Simulation summary

Compound  System  Theory  Remark  Nearest-neighbour Cl–F distance, charge state +3 [Å]  Nearest-neighbour Cl–Al distance, charge state -1 [Å]
alpha-aluminium fluoride  interstitial Cl atom  HSE  the guest may have taken a host atom's site  1.58  2.16